Calculated properties

Task: estimate the DFT (r2SCAN) result for Hf4CuZn (space group P4/mmm, No. 123).
Answer: second-order elastic constant C11 203 GPa, second-order elastic constant C12 68.9 GPa, second-order elastic constant C13 99.5 GPa, second-order elastic constant C33 165 GPa, second-order elastic constant C44 88.7 GPa and second-order elastic constant C66 52.0 GPa